Simulation summary

compound & case & functional & result \\
\hline
La-substituted polar orthorhombic HfO2 with La on 12.5% of cation sites and 3.12% of the O sites vacant to compensate it & epitaxially strained to the (001) plane of the polar phase at +2% biaxial strain, in its own lowest-energy orientation, single Hf28La4O62 SQS & r2SCAN+rVV10 & effective coordination number of La 7.1; average bond distance of La to its bonded neighbors 2.436 angstrom; effective coordination number of Hf 6.3; average bond distance of Hf to its bonded neighbors 2.128 angstrom; effective coordination number of O 3.1; average bond distance of O to its bonded neighbors 2.142 angstrom \\
antipolar Pbca-Hf0.5Zr0.5O2 with 9.38% of the host cations replaced by lanthanum and 9.38% by phosphorus & stress-free, Hf13Zr13La3P3O64 SQS supercell, one configuration & r2SCAN+rVV10 & effective coordination number of La 6.8; average bond distance of La to its bonded neighbors 2.408 angstrom; effective coordination number of Hf 6.2; average bond distance of Hf to its bonded neighbors 2.118 angstrom; effective coordination number of Zr 6.2; average bond distance of Zr to its bonded neighbors 2.129 angstrom \\